hybrid DFT (HSE06) gives a neutral Cu vacancy defect (Vac_Cu) (site 1 of 6) in trigonal Ag₂Cu₃In (space group P3m1) (48-atom host supercell, chemical potentials taken from the elemental phases) (remark: doubtful: it includes the strain energy of another functional's geometry) a ΔEf of 0.70 eV. DFT (PBEsol) gives a neutral Cu vacancy (7-fold site) in Ca3Cu7Zn2 (space group C2/m) (36-atom cell, from the pure elements) a ΔEf of 0.97 eV. N12 predicts that a neutral Ni vacancy defect (Vac_Ni) in tetragonal CeNiB₄ (space group I4/mmm) (24-atom host supercell, chemical potentials taken from the elemental phases) (remark: doubtful: it includes the strain energy of another functional's geometry) has a ΔEf of 2.88 eV. OFR2 predicts that a neutral Sn vacancy defect (Vac_Sn) in cubic LaAg₄Sn (space group F4̄3m) (24-atom host supercell, chemical potentials taken from the elemental phases) (remark: doubtful: it includes the strain energy of another functional's geometry) has a ΔEf of 0.53 eV. MS0 gives a neutral Ca-on-Pd antisite defect (Ca_Pd) in rhombohedral Ca₂Pd₃Si (space group R3̄m) (24-atom host supercell, chemical potentials taken from the elemental phases) (remark: doubtful: it includes the strain energy of another functional's geometry) a ΔEf of 2.94 eV. DFT (PBEsol) predicts that a neutral Li interstitial in Mg2Ge3O8 (space group P63mc) (26-atom cell, from the pure elements) has a ΔEf of -0.59 eV. r²SCAN+D3(BJ) predicts that a neutral Cu-on-Ru antisite in RuCu3Al4 (space group P4/mmm) (32-atom cell, from the pure elements) has a ΔEf of 1.10 eV. hybrid DFT (HSE06) predicts that a neutral Ag vacancy (site 2 of 3) in Ag5Al (space group Cmmm) (36-atom cell, Ag-rich) (remark: doubtful: it includes the strain energy of another functional's geometry) has a ΔEf of 0.75 eV. hybrid DFT (HSE06) gives a neutral Al vacancy defect (Va_Al) in orthorhombic VCr₂AlB₄ (space group Pmmm) (32-atom host supercell, chemical potentials taken from the elemental phases) (remark: doubtful: it includes the strain energy of another functional's geometry) a ΔEf of 3.82 eV. DFT (r2SCAN) predicts that a neutral Ru-on-Na antisite defect (Ru_Na) in trigonal Na₂RuF₆ (space group P3̄1m) (27-atom host supercell, chemical potentials taken from the elemental phases) (remark: doubtful: the reference from which the result counts may be unsound) has a ΔEf of 4.78 eV. DFT (PBEsol) gives a neutral Ba vacancy defect (Vac_Ba) in tetragonal BaMg₆Sn₂ (space group P4/mmm) (36-atom host supercell, chemical potentials taken from the elemental phases) (remark: doubtful) a ΔEf of 3.24 eV. DFT (PBEsol) gives a neutral Nb-on-Al antisite defect (Nb_Al) (site 3 of 6) in monoclinic Ta₂NbNi₃Al₆ (space group Cm) (36-atom host supercell, chemical potentials taken from the elemental phases) a ΔEf of -0.14 eV. hybrid DFT (HSE06) gives a neutral O interstitial in CdZn6Se7 (space group R3m) (42-atom cell, from the pure elements) (remark: doubtful: it includes the strain energy of another functional's geometry) a ΔEf of 0.34 eV. DFT (r2SCAN) gives a neutral Te-on-Ga antisite defect (Te_Ga) in trigonal In₂GaTe₃ (space group P3̄m1) (24-atom host supercell, chemical potentials taken from the elemental phases) (remark: doubtful) a ΔEf of 0.90 eV. DFT (r2SCAN) gives a neutral La vacancy defect (Vac_La) (next to 3 S and 3 Te) in rhombohedral La₈GeTe₄S₃ (space group R3̄m) (32-atom host supercell, chemical potentials taken from the elemental phases) a ΔEf of 2.22 eV. DFT-LDA predicts that a neutral S vacancy defect (Vac_S) (3-fold site) in monoclinic Cs₂CaCd₂S₄ (space group C2/m) (36-atom host supercell, chemical potentials taken from the elemental phases) (remark: doubtful: it includes the strain energy of another functional's geometry) has a ΔEf of 2.60 eV. hybrid DFT (HSE06) predicts that a neutral Mn-on-Zr antisite defect (Mn_Zr) in cubic ZrNbMn₄ (space group F4̄3m) (24-atom host supercell, chemical potentials taken from the elemental phases) (remark: doubtful: it includes the strain energy of another functional's geometry) has a ΔEf of 0.41 eV. HSE06+D3(BJ) predicts that a neutral Ca vacancy defect (Vac_Ca) in trigonal Ca₂Al₂Se₅ (space group P3̄m1) (36-atom host supercell, chemical potentials taken from the elemental phases) (remark: doubtful: it includes the strain energy of another functional's geometry) has a ΔEf of 7.39 eV. r²SCAN+rVV10 predicts that a neutral Cr vacancy defect (Vac_Cr) in tetragonal NaLi₂CrO₄ (space group I4̄2m) (32-atom host supercell, chemical potentials taken from the elemental phases) has a ΔEf of 11.87 eV. r²SCAN+D3(BJ)-ATM gives a neutral N vacancy defect (Vac_N) (5-fold site) in cubic ScZr₆N₈ (space group Fm3̄m) (30-atom host supercell, chemical potentials taken from the elemental phases) a ΔEf of 3.80 eV. vdW-DF gives a neutral Sb interstitial in In7P6Sb (space group R3m) (42-atom cell, from the pure elements) (remark: doubtful: it includes the strain energy of another functional's geometry) a ΔEf of 3.48 eV. DFT (PBEsol) gives a neutral Zr vacancy (8-fold site) in Zr3Pd4Sb4 (space group P1) (33-atom cell, from the pure elements) a ΔEf of 2.41 eV. PET-OMat-S (machine-learned potential) predicts that a neutral C vacancy defect (Vac_C) in hexagonal TiCrAlC (space group P6̄m2) (32-atom host supercell, chemical potentials taken from the elemental phases) has a ΔEf of 2.31 eV. PET-OMat-S (machine-learned potential) predicts that a neutral Zn-on-Ga antisite defect (Zn_Ga) in hexagonal Hf₆ZnGa₂ (space group P6̄2m) (27-atom host supercell, chemical potentials taken from the elemental phases) (remark: doubtful: it relaxed to a cell whose proportions differ from the given one's by over 8%) has a ΔEf of 0.91 eV. hybrid DFT (HSE06) predicts that a neutral Ir-on-Ti antisite defect (Ir_Ti) in tetragonal Ti₂Ir₉Ni (space group P4/mmm) (48-atom host supercell, chemical potentials taken from the elemental phases) (remark: doubtful: it includes the strain energy of another functional's geometry) has a ΔEf of 3.33 eV. DFT (PBEsol) gives a neutral Rh-on-Ag antisite defect (Rh_Ag) in tetragonal Rh₂AgGa₂ (space group P4/mbm) (30-atom host supercell, chemical potentials taken from the elemental phases) a ΔEf of 0.26 eV. DFT (r2SCAN) gives a neutral Ca-on-Pd antisite defect (Ca_Pd) in cubic Ca₂RhPd (space group Fm3̄m) (32-atom host supercell, chemical potentials taken from the elemental phases) a ΔEf of 1.44 eV. optB88-vdW predicts that a neutral Ir-on-Pt antisite defect (Ir_Pt) in monoclinic La₈RuIrPt₂ (space group P2/m) (24-atom host supercell, chemical potentials taken from the elemental phases) (remark: doubtful: it includes the strain energy of another functional's geometry) has a ΔEf of 0.48 eV. DFT (r2SCAN) gives a neutral Cd vacancy defect (Vac_Cd) in tetragonal TiHg₂Cd (space group P4/mmm) (32-atom host supercell, chemical potentials taken from the elemental phases) a ΔEf of 0.75 eV. DFT (r2SCAN) gives a neutral interstitial O atom (Oᵢ) in monoclinic Sc₅Pd₄Si₆ (space group C2/m) (30-atom host supercell, chemical potentials taken from the elemental phases) a ΔEf of -3.05 eV. DFT (PBEsol) gives a neutral Ag-on-Sc antisite defect (Ag_Sc) in cubic Sc₂IrAg (space group Fm3̄m) (32-atom host supercell, chemical potentials taken from the elemental phases) (remark: doubtful) a ΔEf of 1.43 eV. SevenNet-l3i5 (machine-learned potential) predicts that a neutral interstitial B atom (Bᵢ) in hexagonal scandium monoselenide (ScSe) (space group P6₃/mmc) (36-atom cell, Sc-rich growth conditions) has a ΔEf of 2.22 eV.